DFT results

1. Ag3MnBr8 in C2/m: r2SCAN+U+rVV10 energy of exfoliation 15.7 meV/Å^2, energy cost per atom of exfoliating a layer 70 meV/atom, Fermi-level DOS of the isolated layer 0.45 per eV per atom, single-layer work function Φ 6.59 eV
2. Cs2LiGaP2 in Ibam: r2SCAN+rVV10 (remark: The free layer's ionisation energy lies outside the usual range, so it may be wrong) energy of exfoliation 19.7 meV/Å^2, energy cost per atom of exfoliating a layer 64 meV/atom, monolayer ionization potential 1.32 eV, monolayer electron affinity χ 0.94 eV, layer thickness d (between outermost atomic centres) 5.82 angstrom
3. Ba2Pt in P-3m1: r2SCAN+rVV10 energy of exfoliation 32.5 meV/Å^2, energy cost per atom of exfoliating a layer 193 meV/atom, Fermi-level DOS of the isolated layer 0.88 per eV per atom, single-layer work function Φ 2.56 eV, monolayer total magnetic moment 0.21 μB per formula unit
4. InTe3 in Cmcm: r2SCAN+rVV10 energy of exfoliation 24.8 meV/Å^2, energy cost per atom of exfoliating a layer 60 meV/atom, Fermi-level DOS of the isolated layer 0.26 per eV per atom, single-layer work function Φ 4.86 eV, layer thickness d (between outermost atomic centres) 9.40 angstrom
5. TiNiBi in Pmma: r2SCAN+rVV10 energy of exfoliation 30.5 meV/Å^2, energy cost per atom of exfoliating a layer 61 meV/atom, exfoliation energy from a more stable stacking 31.6 meV/Å^2, Fermi-level DOS of the isolated layer 0.62 per eV per atom, single-layer work function Φ 4.08 eV
6. C7H6N4NiS2 in P21/c: r2SCAN+rVV10 energy of exfoliation 11.2 meV/Å^2, energy cost per atom of exfoliating a layer 22 meV/atom, monolayer ionization potential 5.42 eV, monolayer electron affinity χ 3.55 eV
7. AuI (aurous iodide) in P42/ncm: r2SCAN+rVV10 energy of exfoliation 17.1 meV/Å^2, energy cost per atom of exfoliating a layer 77 meV/atom, monolayer ionization potential 5.01 eV
8. Ni3Ge2O5(OH)4 in P31m: r2SCAN+U+rVV10 energy of exfoliation 42.2 meV/Å^2, energy cost per atom of exfoliating a layer 59 meV/atom, E_exf (unrelaxed layer) 51.8 meV/Å^2, electrostatic potential step across the monolayer 3.77 eV, monolayer total magnetic moment 6 μB per formula unit